r2SCAN+rVV10 gives Zr3PdNiCuAl3 in P-6 ((11-20) biaxial strain, ε = -0.75%) a density of states within about 0.2 eV of the Fermi energy of 0.525 states/eV per atom, an energy difference ΔE with respect to the unstrained lattice of 1.294 meV atom⁻¹ and an average in-plane normal stress (+ tensile, − compressive) of -1.745 GPa.
MACE-MPA-0 (machine-learned potential) gives Nb7Ni in I4/mmm a lowest ω_opt(Γ) (< 0 if imaginary) of 96.40 cm^-1.
r2SCAN gives V4RhPt in F-43m a mean atomic volume of 13 Å^3/atom.
PBEsol predicts that Mn6GaGe in P-6m2 has a polycrystalline shear wave velocity of 2.174 km s⁻¹ and a Debye temperature from elastic wave velocities of 325.8 K.